HSE06 on r2SCAN geometries predicts that Si on P's site at the P core of the 90° Shockley partial in InP in F-43m (Burgers vector 1/6⟨112⟩, line along ⟨110⟩, glide plane (111), core structure: glide set, with the double-period reconstruction, one defect per 16.7 Å of line) (remark: the same calculation in r2SCAN missed its lab check in Si; includes the potential of a charged line, which depends on the cell) has a defect–dislocation binding energy for q = -1, positive for attraction of 1.11 eV.
dielectric-dependent r2SCAN hybrid on r2SCAN geometries predicts that gallium interstitial at the extrinsic Frank partial in cubic silicon in Fd-3m, No. 227 (Burgers vector 1/3⟨111⟩, line along ⟨110⟩, fault plane (111), core structure: 5/7 ring, with every atom fourfold, one defect per 15.4 Å of line) (remark: the same calculation in r2SCAN missed its lab check) has a defect–dislocation binding energy for q = +1, positive for attraction of 1.53 eV.
HSE06 on r2SCAN geometries predicts that interstitial Li at the C core of the Lomer edge dislocation in SiC in F-43m (Burgers vector 1/2⟨110⟩, line along ⟨110⟩, glide plane (001), core structure: 5/7 ring, one defect per 12.3 Å of line) (remark: the same calculation in r2SCAN missed its lab check in Si; the crystal between the cell's cores is strongly sheared) has a defect–dislocation binding energy for q = +1, positive for attraction of 1.45 eV.
DFT (r2SCAN) predicts that H_i at the 30° As-core Shockley partial in cubic aluminum arsenide in F-43m, No. 216 (Burgers vector 1/6⟨112⟩, line along ⟨110⟩, glide plane (111), core structure: glide set, with its core atoms paired along the line, one defect per 16.1 Å of line) (remark: this method missed its lab check in Si; includes the potential of a charged line, which depends on the cell) has a defect–dislocation binding energy for q = -1, positive for attraction of 1.45 eV and a defect–dislocation binding energy for q = +1, positive for attraction of 0.14 eV.
HSE06 on r2SCAN geometries gives copper replacing germanium at the Shockley partial of 90° character in cubic germanium in Fd-3m, No. 227 (Burgers vector 1/6⟨112⟩, line along ⟨110⟩, glide plane (111), core structure: glide set, with the single-period reconstruction, one defect per 16.1 Å of line) (remark: the same calculation in r2SCAN missed its lab check in Si; the clean core has a lower form, which was corrected for; an electronic state is unsure) a defect–dislocation interaction energy, attraction counted as positive, Fermi energy 0.04 eV above the valence band edge of 1.30 eV and a defect–dislocation interaction energy, attraction counted as positive, Fermi energy 0.61 eV above the valence band edge of 1.04 eV.
HSE06 on r2SCAN geometries gives Ge on C's site at the Lomer edge dislocation in C in Fd-3m (Burgers vector 1/2⟨110⟩, line along ⟨110⟩, glide plane (001), core structure: 5/7 ring, one defect per 10.1 Å of line) (remark: the same calculation in r2SCAN missed its lab check in Si; the crystal between the cell's cores is strongly sheared) a defect–dislocation binding energy for q = 0, positive for attraction of 5.60 eV.